Simulation summary

With r2SCAN+rVV10, we obtain for the (10-10) surface of Ba3ScTe5 (P63/mcm) (ending in Ba over Te) a shift of the outer Ba atoms toward the vacuum, relative to the slab midplane of -0.22 angstrom. Calculations on Ag migration by the interstitial mechanism in HfO2 (P21/c) (monoclinic, charge +2, unpaired electrons: 1) with r2SCAN meta-GGA yield a migration barrier in the (1 0 0) plane of 2.83 eV and an upper bound to the energy barrier for migration in three dimensions of 2.97 eV. Calculations on O vacancy in SmOF (R-3m) with HSE06 hybrid DFT (remark: further charges may be stable; 4f levels left out) yield a trap level E_t − E_v (+2/+1) of 4.02 eV, a trap depth E_c − E_t (+2/+1) of 2.22 eV, a trap level E_t − E_v (+1/0) of 4.56 eV, a trap depth E_c − E_t (+1/0) of 1.68 eV, a trap level E_t − E_v (0/-1) of 5.62 eV and a trap depth E_c − E_t (0/-1) of 0.62 eV. Calculations on a pair made of substitutional Hf on the Zr site and substitutional Y on the Zr site in monoclinic O₂Zr (No. 14) with r2SCAN meta-GGA yield an E_bind (energy released on pairing) for Hf_Zr× + Y_Zr′ -> (Hf_Zr-Y_Zr)′ of 0.01 eV. With r2SCAN meta-GGA, we obtain for the (1 0 0) face of O₄Rb₂W (No. 12) (top layer Rb, then O) a surface formation energy of 0.2 J m-2. Calculations on an As-site vacancy in AsGeSe (No. 12) (defect formation energy minimized over growth conditions) with r2SCAN+rVV10 with HSE06 band edges yield an E_f(q = +1, E_F = E_VBM) of 1.58 eV, an E_f(q = 0, E_F = E_VBM) of 1.78 eV, an E_f(q = -1, E_F = E_VBM) of 2.11 eV, an E_f(q = -2, E_F = E_VBM) of 3.31 eV and an E_f(q = -3, E_F = E_VBM) of 5.11 eV. Calculations on the (0 1 1) face of CuRhS₄Si (No. 74) (top layer a half layer of Rh, then Cu) with r2SCAN meta-GGA yield a surface formation energy of 1.0 J m-2. Calculations on an O-site vacancy in MgO₆Ta₂ (No. 136) (Wyckoff 8j, x = 0.3, y = 0.3, z = 0.32) with r2SCAN with HSE06 band edges (remark: further charges may be stable) yield a zero-phonon energy for hole capture at a centre of charge +1 of 3.60 eV, a Franck–Condon shift for hole capture at charge +1 of 1.05 eV, an average phonon energy ⟨ħω⟩ for hole trapping at a defect of charge +1 of 69 meV, a Huang–Rhys factor S (lower bound, hole capture, q = +1) of 15.1, a classical NMP hole-capture barrier (initial charge state +1) of 1.55 eV and a luminescence peak if a centre of charge +1 captures a hole radiatively of 2.55 eV. Calculations on a Sc-site vacancy in GaO₆Sc₃ (No. 148) (defect formation energy minimized over growth conditions) with r2SCAN with HSE06 band edges yield an E_f(q = +3, E_F = E_VBM) of 3.23 eV, an E_f(q = +1, E_F = E_VBM) of 4.47 eV, an E_f(q = 0, E_F = E_VBM) of 5.71 eV, an E_f(q = -2, E_F = E_VBM) of 9.06 eV and an E_f(q = -3, E_F = E_VBM) of 11.16 eV. With r2SCAN meta-GGA, we obtain for a pair made of substitutional C on the Si site and substitutional O on the N site in β-N₄Si₃ (remark: some electrons of C_Si–O_N(-3) may be the host's own; the host may rearrange around O_N(-1)) an E_bind (energy released on pairing) for C_Si′′ + O_N′ -> (C_Si-O_N)′′′ of 1.49 eV. Calculations on substitutional Cl on the O site in corundum-type Mg₄O₉Ta₂ (12g site at (0.03, 0.35, 0.92)) with HSE06 hybrid DFT yield a trap level E_t − E_v (+1/0) of 5.00 eV, a trap depth E_c − E_t (+1/0) of 1.05 eV, a trap level E_t − E_v (0/-1) of 5.31 eV and a trap depth E_c − E_t (0/-1) of 0.73 eV. With HSE06 hybrid DFT, we obtain for a pair made of substitutional Se on the P site and substitutional Sn on the In site in InP (remark: shallow levels aren't counted) a highest thermodynamically stable charge state of 2 e and a minimum stable charge of 0 e. With HSE06 hybrid DFT, we obtain for the (1 1 1) face of BaCF (No. 12) (top layer F, then Ba, from the bulk band edges) an electron affinity (EA) of 1.0 eV. With r2SCAN meta-GGA, we obtain for a substitutionally disordered alloy of Ti₂.₅Mn₂.₅Ge₃ (No. 193) an average volume per atom of 15 Å3/atom. With r2SCAN+U, we obtain for the (1 1 0) face of CoO₆Y₃ (No. 36) (top layer O, then Y, from the bulk band edges) a VBM depth below vacuum of 5.3 eV. Calculations on a Ca-on-Ba antisite in B₂Ba₂CaO₆ (No. 12) (defect formation energy minimized over growth conditions) with r2SCAN with HSE06 band edges yield a formation energy (E_F = E_g/2) of 0.67 eV.